First-principles data

Crystal  Space group  System  Functional  Remark  Result
β-Ga2O3  C2/m  F on O's site next to Fe on Ga's site, charge 0, spin 2, on the O site with 3 Ga at a mean 1.91 Å and the Ga site with 6 O at a mean 2.00 Å, about C1 symmetry  HSE  -  sum of F atomic spin populations 0.03 electrons; sum of Fe atomic spin populations 3.70 electrons; sum of Ga atomic spin populations 0.02 electrons; sum of O atomic spin populations 0.25 electrons
C2H4/Ir(100)  -  periodic surface cell of 1.19 square nanometres  rev-vdW-DF2  -  work function at a coverage of 5.9 per nm² 4.43 eV; mean Bader charge per adsorbate at 5.9 per nm² -0.19 e; work function at a coverage of 6.7 per nm² 4.43 eV; mean Bader charge per adsorbate at 6.7 per nm² -0.20 e
IrSi  Pnma  interstitial tungsten (W_i)  RPBE on r2SCAN geometries  not checked against measurements  W defect formation energy (reference: elemental bulk W) 3.21 eV
reactant complex of the gas-phase abstraction Cu(P(CH3)3)Cp + O → Cu(P(CH2)(CH3)2)Cp + OH  -  spin multiplicity 3  ωB97M-V//ωB97X-D3(BJ)  not checked against measurements  enthalpy minus the summed enthalpies of the isolated reactants, all at 298 K -137.8 kJ/mol
sheet of NbOI2-type NbOClBr, Cl side up and Br side down  -  antipolar configuration, cell rows with alternating polarization, in-plane lattice fixed to the polar form  r2SCAN+rVV10  not checked against measurements  total energy with respect to the polar structure 0.5 meV per 8-atom cell
Ni  Fm-3m  tensile loading in the [100] direction, uniaxial stress state  GGA-PBEsol  past the first instability in PBEsol  volumetric strain at a tensile strain of 15% 6.4 %; volumetric strain at a tensile strain of 17.5% 7.6 %; volumetric strain at a tensile strain of 20% 8.8 %; volumetric strain at a tensile strain of 22.5% 10.2 %; volumetric strain at a tensile strain of 25% 11.8 %; volumetric strain at a tensile strain of 27.5% 13.4 %
amorphous In-Zn oxide (In:Zn = 1:2)  -  O atom (of a hydroxyl; neighbours Zn at 1.99 Å (which has 4 O), Zn at 2.03 Å (4 O), Zn at 2.12 Å (6 O); H at 0.986 Å; 0.99 Å from the defect) at interstitial H (charge +1; as a hydroxyl; nearest metals Zn at 2.3 Å, Zn at 2.4 Å, In at 2.5 Å, Zn at 2.5 Å and Zn at 2.6 Å)  r2SCAN with a full core hole  such values missed their lab check; a learned potential made the glass  ΔE_onset (O K-edge XAS, relative to the same atom without the defect) 1.85 eV; shift of the intensity-weighted mean energy of the O K-edge absorption vs. the same atom with the defect absent 1.09 eV
the reactant complex of the gas-phase oxygen transfer NbCp(CO)3 + N2O → NbOCp(CO)3 + N2  -  singlet  ωB97M-V//ωB97X-D3(BJ)  not checked against measurements  enthalpy minus the summed enthalpies of the isolated reactants, all at 298 K -69.7 kJ/mol